TiPd2Cd (P4/mmm) / TM (remark: doubtful: it includes the strain energy of another functional's geometry) / heat of formation: -0.49 eV atom⁻¹
potassium sodium zinc sulfide (KNaZnS2) (#15) / HSE06 / heat of formation: -1.14 eV atom⁻¹
tantalum niobium molybdenum carbide (Ta3NbMo2C6) (#156) / PET-OMAD-S (machine-learned potential) / heat of formation: -0.42 eV atom⁻¹
lanthanum copper gold germanide (La4Cu2AuGe) (#25) / MACE-MPA-0 (machine-learned potential) / heat of formation: -0.49 eV atom⁻¹